We ran r2SCAN+rVV10 on P63mc MgTe(11-20) on Fm-3m BaO(100) and found that its work of separation is 0.861 J m⁻², its shortest distance across the interface is 1.95 Å and its interface dipole potential step ΔV is 2.69 eV.
When the cubic ZnS(110)/HgCdTe2(100) [zincblende (110)] heterointerface is calculated with r2SCAN+rVV10 with HSE06 band edges, the valence band offset of the film with respect to the substrate is -1.26 eV and the conduction band offset of the film with respect to the substrate is 1.71 eV.
When a Cu(100)/GdAlO3(100) junction is calculated with r2SCAN+rVV10, the shortest distance across the interface is 2.00 Å and the interface dipole potential step ΔV is 0.719 eV.
When the YTaO4(001)/ZnO(11-20) heterointerface is calculated with r2SCAN+rVV10 with HSE06 band edges, the valence band offset of the film with respect to the substrate is -0.561 eV and the conduction band offset of the film with respect to the substrate is 2.55 eV.
When P-3m1 AgScSe2(10-10) on P-3m1 SrMg2As2(0001) is calculated with r2SCAN+rVV10, the work of separation is 0.770 J m⁻², the shortest distance across the interface is 2.51 Å and the interface dipole potential step ΔV is 1.54 eV.
We ran r2SCAN+rVV10 on a KBr(100)/BiGaO3(100) junction and found that its work of separation is 0.420 J m⁻², its shortest distance across the interface is 2.58 Å and its interface dipole potential step ΔV is -0.0283 eV.
We ran r2SCAN+rVV10 on a Lu2Sn2O7(110)/CsAuCl3(112) junction and found that its work of separation is 0.342 J m⁻², its shortest distance across the interface is 2.49 Å and its interface dipole potential step ΔV is -0.0833 eV.
When a Sb(0001) coating on TiC(001) is calculated with r2SCAN+rVV10, the work of separation is 0.580 J m⁻², the adhesion energy W_ad (capped at twice the metal's surface energy) is 0.577 J m⁻², the Young–Dupré contact angle is 22.8 degrees and the separation between the metal and substrate slabs is 2.58 Å.
When a Ni(111) coating on Zr-terminated SrZrO3(010) is calculated with r2SCAN+rVV10 (remark: this method failed a lab check: a work of adhesion's change between two substrates), the work of separation is 1.53 J m⁻², the adhesion energy W_ad (capped at twice the metal's surface energy) is 1.53 J m⁻² and the Young–Dupré contact angle is 112 degrees.
We ran r²SCAN on amorphous Si0.8Sc0.2O1.9 on GaN (remark: a learned potential made the glass) and found that its density of the insulating layer is 2.40 g cm⁻³ and its relative permittivity of the insulating film at optical frequencies is 2.38.
We ran HSE06 + spin-orbit coupling on ZnSe/Al0.4375Ga0.5625As on GaAs(110) (remark: this method failed a lab check: barrier for electrons) and found that its conduction band offset of the second layer with respect to the first layer is 0.381 eV.
When a stack with P oxide between amorphous SiO2 and amorphous HfO2 is calculated with r²SCAN (remark: a learned potential made the glass), the energy difference ΔE per cation relative to the parent oxide crystal is -0.727 eV.